HSE06-D3(BJ)//r²SCAN+rVV10 run on α-cristobalite SiO2(101) with single silanols (one OH per surface Si) at 4.9 per nm², reaction O-Ga(NMe2)2* + H → O-Ga(NMe2)* + HNMe2 (ligand's removal by a hydrogen atom; following O-H* + Ga(NMe2)3 → O-Ga(NMe2)2* + HNMe2; the grafted Ga is bonded to one O and one OH of the surface), 1.63 nm² cell (remark: not checked against measurements) finished: adsorption energy before reaction (negative if bound) = -0.05 eV, reaction energy (from the separated reactants to the separated products) = -0.77 eV, reaction energy (from the separated reactants to the adsorbed products, before desorption) = -1.70 eV, desorption energy of the gaseous product = 0.93 eV
r²SCAN+rVV10 run on Ge(111), with one H on each top Ge atom, etch step (*Ge)GeHCl2 + HCl(g) → *GeH + GeHCl3(g) (HCl breaking the last Ge-Ge back bond), 1.25 nm² cell (remark: not checked against measurements) finished: adsorption energy before reaction (negative if bound) = -0.24 eV, reaction energy (from the separated reactants to the separated products) = 0.12 eV, reaction energy (from the separated reactants to the adsorbed products, before desorption) = -0.15 eV, desorption energy of the gaseous product = 0.27 eV
rev-vdW-DF2//r²SCAN+rVV10 run on Si(110) surface with each topmost Si atom bonded to one H atom, etch step (*Si)(*SiH)2Si(CH3) + H2O(g) → (*Si)(*SiH)Si(CH3)(OH) + *SiH2 (H2O breaking the Si-Si chain bond), 1.25 nm² cell (remark: not checked against measurements) finished: adsorption energy before reaction (negative if bound) = -0.17 eV, reaction energy (from the separated reactants to the product) = 0.73 eV
ωB97M-V//r²SCAN+rVV10 run on bare GaN(10-10), reaction WF6 → WF5* + F* (dissociative adsorption), 0.99 nm² cell (remark: not checked against measurements) finished: adsorption energy before reaction (negative if bound) = -2.65 eV, reaction energy (from the separated reactants to the product) = -2.52 eV
ωB97M-V//r²SCAN+rVV10 run on clean InP(111)A-2×2, reaction Ga(C2H5)3(g) → Ga(C2H5)2* + C2H5* (dissociative adsorption; Ga(C2H5)2 goes to the P atom and C2H5 to the In atom) at two bonded surface atoms (bare In and bare P), 1.80 nm² cell (remark: not checked against measurements) finished: adsorption energy before reaction (negative if bound) = -1.05 eV, reaction energy (from the separated reactants to the product) = -1.59 eV
rev-vdW-DF2//r²SCAN+rVV10 run on β-phase Si3N4 (0001) surface functionalized with NH2 at 6.0 groups/nm² and NH at 6.0 groups/nm², etch step (*N)2(*NH)SiBr + H2O(g) → (*N)2(*NH)Si(OH) + HBr(g) (H2O replacing Br), 1.50 nm² cell (remark: not checked against measurements) finished: adsorption energy before reaction (negative if bound) = -0.46 eV, reaction energy (from the separated reactants to the separated products) = 0.08 eV, reaction energy (from the separated reactants to the separated products, at the best site found) = -0.29 eV, reaction energy (from the separated reactants to the adsorbed products, before desorption) = -0.37 eV
rev-vdW-DF2//r²SCAN+rVV10 run on monoclinic HfO2(-111) with a hydroxylated surface: terminal OH 2.3 nm⁻², bridging OH 2.3 nm⁻², H2O 2.3 nm⁻², reaction O-H* + Ti(OiPr)4 → O-Ti(OiPr)3* + iPrOH (first ligand exchange), 1.31 nm² cell (remark: not checked against measurements) finished: adsorption energy before reaction (negative if bound) = -1.72 eV, reaction energy (from the separated reactants to the separated products) = -1.40 eV, reaction energy (from the separated reactants to the separated products, at the best site found) = -1.80 eV, reaction energy (from the separated reactants to the adsorbed products, before desorption) = -1.33 eV
r²SCAN+rVV10 run on bare Ta(110), reaction InMe3 → InMe2* + Me* (dissociative adsorption), 1.23 nm² cell (remark: not checked against measurements) finished: adsorption energy before reaction (negative if bound) = -2.56 eV, reaction energy (from the separated reactants to the product) = -3.60 eV, reaction energy (from the separated reactants to the product, at the best site found) = -3.75 eV
r²SCAN+rVV10 run on α-Al2O3(0001), hydroxylated, 15.3 bridging OH groups/nm², reaction O-H* + V(NMe2)4 → O-V(NMe2)3* + HNMe2 (first ligand exchange), 1.37 nm² cell (remark: not checked against measurements) finished: adsorption energy before reaction (negative if bound) = -0.81 eV, reaction energy (from the separated reactants to the separated products) = -0.78 eV, reaction energy (from the separated reactants to the separated products, at the best site found) = -0.90 eV, reaction energy (from the separated reactants to the adsorbed products, before desorption) = -1.34 eV, desorption energy of the gaseous product = 0.55 eV
r²SCAN+rVV10 run on clean (10-10) AlN, reaction PH3(g) → PH2* + H* (dissociative adsorption; PH2 goes to the Al atom and H to the N atom) at two top atoms that face each other across a trough (bare Al and bare N), 1.23 nm² cell (remark: not checked against measurements) finished: adsorption energy before reaction (negative if bound) = -1.16 eV, reaction energy (from the separated reactants to the product) = -1.86 eV
r²SCAN+rVV10 run on clean platinum (111) surface, reaction Ni(CO)4 → Ni(CO)3* + CO* (dissociative adsorption), 1.07 nm² cell (remark: not checked against measurements; its electronic state is in doubt) finished: adsorption energy before reaction (negative if bound) = -3.39 eV, reaction energy (from the separated reactants to the product) = -3.67 eV, reaction energy (from the separated reactants to the product, at the best site found) = -3.77 eV
r²SCAN+rVV10 run on bare tetragonal W2N(001), of the β-Mo2N type, etch step HF(g) → F (on 1 W) + H (on 1 N) (HF splitting its H-F bond, starting over W and N), 1.46 nm² cell (remark: not checked against measurements; its electronic state is in doubt; the surface is metastable, as it has a lower form) finished: adsorption energy before reaction (negative if bound) = -0.62 eV
rev-vdW-DF2//r²SCAN+rVV10 run on hydroxylated bixbyite In2O3(111), OH_br density = 3.4 nm⁻² (br = bridging), reaction O-Sn(OMe)3* + H2O → O-Sn(OH)(OMe)2* + MeOH (co-reactant's ligand exchange; following O-H* + Sn(OMe)4 → O-Sn(OMe)3* + MeOH; the grafted Sn is bonded to two O of the surface), 1.78 nm² cell (remark: not checked against measurements) finished: adsorption energy before reaction (negative if bound) = -1.15 eV, reaction energy (from the separated reactants to the separated products) = 0.10 eV, reaction energy (from the separated reactants to the separated products, at the best site found) = 0.02 eV, reaction energy (from the separated reactants to the adsorbed products, before desorption) = -0.37 eV, desorption energy of the gaseous product = 0.47 eV
RPBE//r²SCAN+rVV10 run on bare wurtzite ZnO(10-10), reaction SiH(NMe2)3 → SiH(NMe2)2* + NMe2* (dissociative adsorption), 1.34 nm² cell (remark: not checked against measurements) finished: adsorption energy before reaction (negative if bound) = 0.04 eV, reaction energy (from the separated reactants to the product) = 0.11 eV, reaction energy (from the separated reactants to the product, at the best site found) = -0.67 eV
rev-vdW-DF2//r²SCAN+rVV10 run on bare GaAs(110) facet, reaction TiCl4 → TiCl3* + Cl* (dissociative adsorption), 1.35 nm² cell (remark: not checked against measurements) finished: adsorption energy before reaction (negative if bound) = -0.73 eV, reaction energy (from the separated reactants to the product) = -0.81 eV
ωB97M-V//r²SCAN+rVV10 run on clean InAs(110), reaction Zn(C2H5)2(g) → ZnC2H5* + C2H5* (dissociative adsorption; ZnC2H5 goes to the As atom and C2H5 to the In atom) at two bonded surface atoms (bare In and bare As), 1.57 nm² cell (remark: not checked against measurements) finished: adsorption energy before reaction (negative if bound) = -1.02 eV, reaction energy (from the separated reactants to the product) = -1.29 eV